We ran PET-OMat-S (machine-learned potential) on MoWCo3 in Cc, #9 and found that its VRH shear modulus G is 72.85 GPa, its Hill-averaged Young's modulus is 199.4 GPa, its Voigt-Reuss-Hill Poisson ratio ν_VRH is 0.368, its polycrystalline longitudinal elastic wave velocity vl is 5.385 km/s, its aggregate shear-wave velocity VS is 2.457 km/s and its Debye temperature ΘD from the average sound velocity is 354.7 K.